Within SevenNet-l3i5 (machine-learned potential), Hf<sub>4</sub>Zr<sub>8</sub>Ag<sub>3</sub>Au in I4/mmm is found to have a transverse speed of sound in a polycrystal of 1.712 km/s and an elastic Debye temperature of 206.4 K.
The (100) surface of CdAs2 in P21/c (9.6 Å film) was studied in r2SCAN meta-GGA, where its electron affinity equals 3.6 eV.
Within GGA-PBEsol, a neutral Se interstitial in Sr<sub>2</sub>YAgSe<sub>4</sub> in P2/m (32-atom supercell) is found to have a calculated widest gap near the Fermi level of 0.739 eV and a calculated gap between filled and empty levels of 0.739 eV.
Within r2SCAN meta-GGA, an Ag substitutional on Ta in TaSi<sub>2</sub> in P3<sub>2</sub>12 (1 in every 9 substituted) is found to have a lattice constant a of 4.763 Å, a lattice constant c of 6.643 Å, a mean distance from the doped site to its 10 nearest neighbours of 2.762 Å and a change in volume per atom of 0.815 %.
Within DFT-LDA, the alpha-NaSbS<sub>2</sub> (001) surface (14.2 Å thick) is found to have an ionization potential of 4.9 eV.
Within r2SCAN meta-GGA, the Co<sub>2</sub>V<sub>2</sub>O<sub>7</sub> (010) surface in C2/m (8.5 Å thick) (remark: doubtful: the cell isn't fully relaxed) is found to have an electron affinity of 5.0 eV.
LaIrSbO in P4/nmm was studied in SevenNet-l3i5 (machine-learned potential), where its energy of formation equals -1.7 eV per atom.
A Cd substitutional on Zn (site 2 of 2) in MgSnZn<sub>2</sub>O<sub>4</sub> in Cm (1 in every 8 substituted) was studied in GGA-PBEsol, where its calculated widest gap near the Fermi level equals 1.186 eV and its calculated gap between filled and empty levels equals 1.186 eV.
Within r2SCAN+rVV10, a nanosheet of MoVPt<sub>2</sub>Se<sub>8</sub> in P2 (number of layers: 2) is found to have a cleavage energy of 0.4 J/m².
Within r2SCAN meta-GGA, La<sub>3</sub>YAg<sub>4</sub>O<sub>4</sub> in I4mm is found to have an energy of formation of -2.2 eV per atom.
A Br substitutional on C in AgNCO in P2<sub>1</sub>/m (1 in every 8 substituted) was studied in r2SCAN+rVV10, where its net spin moment of the cell equals 1 μB and its largest spin moment on one atom equals 0.315 μB.
A nanosheet of InSbTe<sub>3</sub> in Pnma (number of layers: 3) was studied in rVV10, where its hole mass (harmonic mean over directions) equals 0.314 m_e.
A neutral Nb-on-Ti antisite defect (Nb_Ti) (site 2 of 2) in NbWTi2O8 in Cmm2 (cell size N_atoms = 24) was studied in r2SCAN+rVV10, where its density of states within about 0.4 eV of the Fermi level equals 0.377 states/eV per atom.
A N substitutional on O (next to 1 Mo and 2 Ni) in wolframite-type NiMoO<sub>4</sub> in P2/c (1 in every 16 substituted) was studied in GGA-PBEsol (remark: not the ground state), where its net spin moment of the cell equals 6.959 μB and its largest spin moment on one atom equals 1.411 μB.
Experiment gives undoped As2Te3 (C2/m) a band gap of 1.0 eV (298 K). Within rVV10, Be substituting for As (6-fold site) in alpha-As2Te3 in C2/m (8.33% Be) is found to have a calculated widest gap near the Fermi level of 0.450 eV and a calculated gap between filled and empty levels of 0.000 eV.
Within r2SCAN meta-GGA, a neutral Au-site vacancy (next to 3 Bi and 5 Sb) in In<sub>3</sub>Au<sub>4</sub>Sb<sub>3</sub>Bi<sub>2</sub> in Cm (36-atom cell, chemical potentials of the pure elements) (remark: doubtful: it includes the strain energy of another functional's geometry) is found to have a defect formation energy of 0.3 eV.